Computed values

Ir(EtCp)(COD)/CH3OH thermal ALD process for Ir on Ir(211), doses: 10 Pa for 2 s then 100 Pa for 10 s, with 5 s purges, cod: 1,5-cyclooctadiene
functional: a mean-field microkinetic model on r2SCAN+rVV10//rev-vdW-DF2 (worse than guessing on published processes)
remark: this model missed its lab check; every site acts as a step edge in the model; the precursor already loosens a ligand as it lands; the model has no sink for the precursor's carbon, so any that stays limits growth; no growth of Ir, with solid C favoured; that may be false, as this functional puts deposition too far uphill
net GPC (Ir, 100 °C): 0.00 atoms/nm²
net GPC (Ir, 200 °C): 0.00 atoms/nm²
net GPC (Ir, 300 °C): 0.00 atoms/nm²
net GPC (Ir, 400 °C): 0.00 atoms/nm²